Calculated properties

[GGA-PBEsol] CuInSiTe4 in I-4, zinc replacing indium, 1 in every 5 substituted: ΔE_sub = 0.23 eV
[HSE] intermetallic La2Rh4GaSn3 in C222, arsenic replacing tin (4-fold site), 1 in every 9 substituted (remark: doubtful: it includes the strain energy of another functional's geometry): ΔE_sub = -1.03 eV
[MS-PBEl] hexagonal Mg3BN3, antimony replacing boron, 1 in every 6 substituted (remark: doubtful: it includes the strain energy of another functional's geometry): ΔE_sub = 4.86 eV
[GGA-PBEsol] intermetallic Rh7Pd in Fm-3m, silver replacing palladium, 1 in every 4 substituted: ΔE_sub = 0.89 eV
[MACE-MPA-0 (machine-learned potential)] rock-salt ScN in Fm-3m, Rh substituting for Sc, 1 in 27: ΔE_sub = 5.31 eV
[PET-OMat-S (machine-learned potential)] rock-salt ScS, manganese replacing scandium, 1 in every 16 substituted: ΔE_sub = 2.65 eV
[r²SCAN+rVV10] 4H-Ge, substitutional ruthenium atom (site 2 of 2), 1 in every 32 substituted: ΔE_sub = 1.46 eV
[LDA] W3MoS2Te6 in Pmm2, niobium replacing tungsten (site 3 of 3), 1 in every 6 substituted (remark: doubtful: it includes the strain energy of another functional's geometry): ΔE_sub = -0.80 eV
[SevenNet-0 (machine-learned potential)] L10 AuCu, yttrium replacing gold, 1 in every 16 substituted: ΔE_sub = -1.08 eV
[r²SCAN] Zr4C3O in Cmmm, phosphorus replacing oxygen, 1 in every 4 substituted: ΔE_sub = 4.27 eV
[GGA-PBEsol] indium gallium selenide In3Ga3Se8 in R-3m, sulfur replacing selenium (next to 2 Ga and 2 In), 1 in every 16 substituted: ΔE_sub = -0.14 eV
[r²SCAN] In3AlP4 in I-42m, Zn substituting for In (site 1 of 2), 1 in 12: ΔE_sub = 0.92 eV
[SevenNet-l3i5 (machine-learned potential)] zirconium ruthenium silicide Zr2Ru12Si7 in P-6, sodium replacing zirconium (18-fold site), 1 in every 4 substituted: ΔE_sub = 2.39 eV
[GGA-PBEsol] GeSi12C3 in Cm, boron replacing carbon (site 1 of 3), 1 in every 6 substituted: ΔE_sub = -0.92 eV
[SCAN] TiIrP in P31m, Te substituting for P (9-fold site), 1 in 9 (remark: doubtful: it includes the strain energy of another functional's geometry): ΔE_sub = 2.73 eV
[TM] beta-PbO2, hydrogen replacing oxygen, 1 in every 16 substituted: ΔE_sub = 2.09 eV
[r²SCAN+D3(BJ)-ATM] intermetallic BaZn5 in Cmcm, calcium replacing barium, 1 in every 4 substituted: ΔE_sub = 0.18 eV
[N12] intermetallic ThZn4 in I4/mmm, magnesium replacing zinc (4-fold site), 1 in every 20 substituted (remark: doubtful: it includes the strain energy of another functional's geometry): ΔE_sub = 0.51 eV
[PET-OMat-S (machine-learned potential)] intermetallic FeAl6 in Cmcm, manganese replacing iron, 1 in every 4 substituted: ΔE_sub = 0.18 eV
[r²SCAN] titanium molybdenum carbide TiMoC2 in R-3m, lead replacing molybdenum, 1 in every 7 substituted: ΔE_sub = 6.87 eV
[r²SCAN] orthorhombic Cu2ZnSiSe4, manganese replacing silicon, 1 in every 4 substituted: ΔE_sub = -0.15 eV
[HSE] barium bismuth telluride Ba8Bi5Te in I-4, manganese replacing bismuth (site 2 of 2), 1 in every 10 substituted (remark: doubtful: it includes the strain energy of another functional's geometry): ΔE_sub = 2.48 eV
[AM05] intermetallic PtPd2Al in I4/mcm, silver replacing platinum, 1 in every 8 substituted (remark: doubtful: it includes the strain energy of another functional's geometry): ΔE_sub = 0.61 eV
[GGA-PBEsol] hafnium rhodium silicide HfRh6Si4 in P-6m2, iridium replacing rhodium (5-fold site), 1 in every 18 substituted: ΔE_sub = 0.30 eV
[GGA-PBEsol] rubidium barium bromide RbBaBr3 in Pmmn, strontium replacing rubidium, 1 in every 6 substituted: ΔE_sub = 0.51 eV
[GGA-PBEsol] Mo3Ir in Pm-3n, Hf substituting for Ir, 1 in 8: ΔE_sub = 0.65 eV
[GGA-PBEsol] intermetallic ScRu2RhGa4 in R-3m, silicon replacing gallium (next to 6 Ga, 3 Rh, 4 Ru and 1 Sc), 1 in every 16 substituted: ΔE_sub = -0.33 eV
[LDA] Mg2LaSi2 in P4/mmm, Zn substituting for Si, 1 in 16 (remark: doubtful: it includes the strain energy of another functional's geometry): ΔE_sub = 0.44 eV
[r²SCAN+D3(BJ)] δ′-Ti2N in I41/amd, strontium replacing titanium, 1 in every 20 substituted: ΔE_sub = 4.39 eV
[GGA-PBEsol] strontium bismuth oxide Sr2Bi2O5 in P21/m, zinc replacing bismuth (site 2 of 2), 1 in every 8 substituted: ΔE_sub = 1.55 eV
[GGA-PBEsol] BSi2P in I-42d, arsenic replacing phosphorus, 1 in every 16 substituted: ΔE_sub = 0.53 eV
[r²SCAN] chalcopyrite-type ZnSiP2, platinum replacing silicon, 1 in every 10 substituted: ΔE_sub = 1.65 eV